We ran r²SCAN on Ga-site vanadium in ordered Ga0.75Al0.25P (P-43m) (ordered alloy) and found that its number of unpaired spins in charge state +1 is 1, its number of unpaired spins in charge state 0 is 2, its number of unpaired spins in charge state -1 is 3, its V site-projected magnetic moment inside the PAW augmentation sphere, defect charge +1 is 1.13 μB, its V site-projected magnetic moment inside the PAW augmentation sphere, defect charge 0 is 1.85 μB and its V site-projected magnetic moment inside the PAW augmentation sphere, defect charge -1 is 2.29 μB.

We ran r²SCAN+rVV10 on a Mo interstitial defect in ordered AlSb0.5As0.5 (P-4m2) (ordered alloy) (remark: the spin is unsure; a lower state may be missing) and found that its number of unpaired spins in charge state +2 is 2, its number of unpaired spins in charge state +1 is 1, its number of unpaired spins in charge state 0 is 0.0, its Mo site-projected magnetic moment inside the PAW augmentation sphere, defect charge +2 is 1.47 μB and its Mo site-projected magnetic moment inside the PAW augmentation sphere, defect charge +1 is 0.76 μB.

We ran r²SCAN+rVV10 on C on Se's site in rhombohedral Bi2Se3 (R-3m) (on the 6c site with 3 Bi neighbours at a mean 2.85 Å) and found that its number of unpaired spins in charge state -1 is 1 and its number of unpaired spins in charge state -2 is 0.0.

When C-site Be in Si2CN4 (silicon carbodiimide nitride) (Aea2) is calculated with r²SCAN (remark: the spin is unsure), the number of unpaired spins in charge state +4 is 0.0, the number of unpaired spins in charge state +3 is 1, the number of unpaired spins in charge state +2 is 0.0, the number of unpaired spins in charge state 0 is 2, the number of unpaired spins in charge state -1 is 1 and the number of unpaired spins in charge state -2 is 0.0.

When Sc on Zn's site in MgZnSe2 (P-4m2) (an ordered alloy) is calculated with r²SCAN+rVV10, the number of unpaired spins in charge state +1 is 0.0 and the number of unpaired spins in charge state 0 is 1.

We ran r²SCAN+rVV10 on a W interstitial defect in 2H-molybdenum(IV) telluride (P6_3/mmc) (remark: the spin is unsure; a lower state may be missing) and found that its number of unpaired spins in charge state +2 is 0.0, its number of unpaired spins in charge state +1 is 1, its number of unpaired spins in charge state -1 is 1, its W site-projected magnetic moment inside the PAW augmentation sphere, defect charge +1 is 0.18 μB and its W site-projected magnetic moment inside the PAW augmentation sphere, defect charge -1 is 0.08 μB.

We ran r²SCAN on interstitial P in Ga7AlAs8 (F-43m) (an ordered alloy) (remark: the spin is unsure; a lower state may be missing) and found that its number of unpaired spins in charge state +1 is 0.0, its number of unpaired spins in charge state 0 is 1, its number of unpaired spins in charge state -1 is 0.0 and its P site-projected magnetic moment inside the PAW augmentation sphere, defect charge 0 is 0.13 μB.

When Sc on Ga's site in GaAl7N8 (Cm) (an ordered alloy) is calculated with r²SCAN, the number of unpaired spins in charge state +1 is 1 and the number of unpaired spins in charge state 0 is 0.0.

When Sr on Al's site in Al4Sb3As (P-43m) (an ordered alloy) is calculated with r²SCAN+rVV10, the number of unpaired spins in charge state 0 is 1, the number of unpaired spins in charge state -1 is 0.0 and the Sr site-projected magnetic moment inside the PAW augmentation sphere, defect charge 0 is 0.03 μB.

When Bi on S's site in zinc-blende ZnS (F-43m) is calculated with r²SCAN (remark: the spin is unsure), the number of unpaired spins in charge state +2 is 3, the number of unpaired spins in charge state +1 is 2, the number of unpaired spins in charge state 0 is 1, the number of unpaired spins in charge state -1 is 0.0, the Bi site-projected magnetic moment inside the PAW augmentation sphere, defect charge +2 is 1.38 μB and the Bi site-projected magnetic moment inside the PAW augmentation sphere, defect charge +1 is 0.87 μB.

We ran r²SCAN+rVV10 on Te-site Cl in ordered Mg0.75Cd0.25Te (P-43m) (ordered alloy) and found that its number of unpaired spins in charge state +1 is 0.0, its number of unpaired spins in charge state 0 is 1 and its number of unpaired spins in charge state -1 is 0.0.

We ran r²SCAN on In-site Ca in wurtzite indium mononitride and found that its number of unpaired spins in charge state 0 is 1 and its number of unpaired spins in charge state -1 is 0.0.

When Si-site Ti in alpha-trisilicon tetranitride (P31c) (Wyckoff position 6c, coordinated by 4 N at an average distance of 1.74 Å) is calculated with r²SCAN (remark: the spin is unsure), the number of unpaired spins in charge state -3 is 1.

When Be-site Sr in wurtzite beryllium monoxide is calculated with r²SCAN, the number of unpaired spins in charge state +1 is 1, the number of unpaired spins in charge state 0 is 0.0 and the number of unpaired spins in charge state -2 is 0.0.

We ran r²SCAN on O-site As in monoclinic hafnium dioxide (Wyckoff position 4e, coordinated by 3 Hf and 1 O at an average distance of 2.19 Å) and found that its number of unpaired spins in charge state +7 is 0.0.